1. the aqueous cleavage of the Ge-Ge bond of Ge(GeH3)2(OH)-GeH3 (a cluster model of germanium) by HF with H3O⁺, 3 further explicit waters, etchant at 1 mol/L, its parts already together, associative path: ωB97M-V/C-PCM//B3LYP-D4 (remark: this method missed its lab check; ωB97M-V's barriers for Ge and SiGe are far above those from measured etch rates) maximum Gibbs energy rise from the reactants or any minimum to a later transition state at 25 °C 169.9 kJ mol⁻¹, common logarithm of the transition-state theory (TST) rate per bond per second with 1 molar pre-associated etchant at 25 °C -17.0